compound  symmetry  method  electronic part of the relative permittivity at the r²SCAN level
rhombohedral BeTe2Zn  R3m  r2SCAN  7.33